First-principles data

compound, symmetry, system, method, remark, result
Cd2Pb2S3Te, Pm, "neutral Cd vacancy (VCd) (next to 3 S and 1 Te), 32 atoms per supercell, pure elements as reference", r²SCAN, doubtful, formation energy 2.62 eV
In5CoLa, P4/mmm, "Mn on the Co site (MnCo), site fraction 1/4", r²SCAN, doubtful, density of states within about 0.4 eV of the Fermi level 0.466 states/eV per atom; spin polarisation near the Fermi level 4.26 %; net spin moment of the cell 2.232 μB; largest spin moment on one atom 3.764 μB
Cu2YMg(110) surface, Fm-3m, slab thickness = 4.6 Å, r2SCAN+D3(BJ)+SOC, -, work function 3.15 eV
Rh2Ru4NbTa, P4/mmm, "W on the Nb site (WNb), site fraction 1/4", r²SCAN, -, lattice constant a 5.451 Å; lattice constant c 3.883 Å; mean distance from the doped site to its 12 nearest neighbours 2.705 Å; change in volume per atom -0.379 %
Mn2Ge, I4/mmm, -, r²SCAN, -, formation energy -0.15 eV/atom
Zn2Ni2NbTi, -, "(10-10)-oriented slab, approx. thickness 15 Å, Pt instead of the outermost Ni", HSE, -, density of states within about 0.2 eV of the Fermi level 0.481 states/eV per atom
Fe2YLaCSi2, Cm, -, PET-OMat-S (machine-learned potential), -, transverse speed of sound in a polycrystal 3.227 km/s; elastic Debye temperature 419.2 K
ordered PbS0.2Te0.8, C2/m, "Na on the Pb site (NaPb) (next to 6 Te), site fraction 1/15", revTPSS, doubtful: it includes the strain energy of another functional's geometry, substitution energy -0.37 eV
Ga2Y4N(001) surface, I4/mmm, slab thickness = 7.4 Å, r²SCAN, -, surface energy 0.79 J/m2
ZrAuCu, I4mm, -, GGA-PBEsol, -, lowest optical phonon at the zone centre (negative if imaginary) 123.6 cm⁻¹
Sc2CSe(11-20) surface, R3m, slab thickness = 5.6 Å, optB86b-vdW, doubtful: it includes the strain energy of another functional's geometry, surface energy 0.94 J/m2
WCo2Ni, I4/mmm, -, HSE, -, elastic Debye temperature 486.7 K